Calculated properties

Compound; Space group; Case; Functional; Remark; Calculated energy separation between the highest filled and lowest empty states [eV]
Zr2TiS2Se4; P3m1; -; optB88-vdW; -; 0.024
In7P4As2Sb; Imm2; -; r2SCAN+SOC; -; 0.177
MnS; Cmc21; N substituting for S, 1 in 16; DFT-PBEsol; -; 0.000
Ga5Al3N4P4; R3m; As dopant on a N site (site 2 of 4), 1/12 substitution; rVV10; -; 0.000
In2Al2PAs3; P-4m2; Sn substituting for P, 1 in 4; DFT-HSE06; -; 0.000
Cu2HgIn2S5; P1; Al dopant on an In site (site 1 of 2), 1/8 substitution; DFT-PBEsol; -; 0.000
BaSn2O3; Pca21; N dopant on an O site (site 2 of 3), 1/12 substitution; DFT-HSE06; doubtful; 0.441
tetragonal LaVO4; -; H dopant on an O site, 12.5% H substitution; r2SCAN+SOC; -; 0.879